Calculated properties

Compound & System & Method & Remark & Total electron-impact ionization cross section at 70 eV [Å²] & Total electron-impact ionization cross section at 100 eV [Å²] & Total electron-impact ionization cross section at 200 eV [Å²] & Total electron-impact ionization cross section at 500 eV [Å²] & Total electron-impact ionization cross section at 1000 eV [Å²] \\
\hline
gaseous Mo(O2CH)3 & name: tris(formato)molybdenum & binary-encounter-Bethe (BEB) theory on Hartree-Fock orbitals with an ωB97M-V threshold & not checked against measurements; Hartree-Fock's electronic state may differ from DFT's & 15.9 & 16.6 & 14.5 & 9.17 & 5.73 \\
gaseous PtBr4 & name: platinum tetrabromide & binary-encounter-Bethe (BEB) theory on Hartree-Fock orbitals with an ωB97M-V threshold & not checked against measurements; Hartree-Fock's electronic state may differ from DFT's; a ground state's spin is unsure & 19.8 & 18.9 & 14.6 & 8.38 & 5.04 \\
gaseous SnCl2(NEt2) & name: dichloro(diethylamido)tin & binary-encounter-Bethe (BEB) theory on Hartree-Fock orbitals with an ωB97M-V threshold & not checked against measurements & 22.3 & 21.5 & 16.7 & 9.63 & 5.79 \\
gaseous Ni(EtCp)H & name: (ethylcyclopentadienyl)hydridonickel & binary-encounter-Bethe (BEB) theory on Hartree-Fock orbitals with an ωB97M-V threshold & not checked against measurements; its ionization threshold is unsure; Hartree-Fock's electronic state may differ from DFT's & 18.3 & 18.0 & 14.8 & 9.00 & 5.57 \\
gaseous Zn(OMe)2 & name: dimethoxozinc & binary-encounter-Bethe (BEB) theory on Hartree-Fock orbitals with an ωB97M-V threshold & not checked against measurements & 11.3 & 11.5 & 9.84 & 6.27 & 3.97 \\
gaseous SnH2(OH2) & name: aquadihydridotin & binary-encounter-Bethe (BEB) theory on Hartree-Fock orbitals with an ωB97M-V threshold & not checked against measurements & 7.70 & 7.13 & 5.33 & 3.01 & 1.80 \\
gaseous PMe3 & name: trimethylphosphine & binary-encounter-Bethe (BEB) theory on Hartree-Fock orbitals with an ωB97M-V threshold & not checked against measurements & 12.6 & 12.0 & 9.27 & 5.31 & 3.19 \\
gaseous GaMeCl & name: chloro(methyl)gallium & binary-encounter-Bethe (BEB) theory on Hartree-Fock orbitals with an ωB97M-V threshold & not checked against measurements & 9.31 & 8.96 & 7.08 & 4.27 & 2.65 \\
gaseous MoCl3Br & name: bromotrichloromolybdenum & binary-encounter-Bethe (BEB) theory on Hartree-Fock orbitals with an ωB97M-V threshold & not checked against measurements; Hartree-Fock's electronic state may differ from DFT's & 16.5 & 15.9 & 12.5 & 7.22 & 4.35 \\
gaseous Zn(SH)2 & name: bis(sulfanyl)zinc & binary-encounter-Bethe (BEB) theory on Hartree-Fock orbitals with an ωB97M-V threshold & not checked against measurements & 10.7 & 10.2 & 7.95 & 4.77 & 2.96 \\
gaseous SiF2(OSiH3) & name: difluoro(siloxo)silicon & binary-encounter-Bethe (BEB) theory on Hartree-Fock orbitals with an ωB97M-V threshold & not checked against measurements & 8.78 & 8.93 & 7.56 & 4.69 & 2.91 \\
gaseous CuCl(OH2) & name: aquachlorocopper & binary-encounter-Bethe (BEB) theory on Hartree-Fock orbitals with an ωB97M-V threshold & not checked against measurements; its ionization threshold is unsure; Hartree-Fock's electronic state may differ from DFT's & 8.92 & 9.01 & 7.82 & 5.11 & 3.27 \\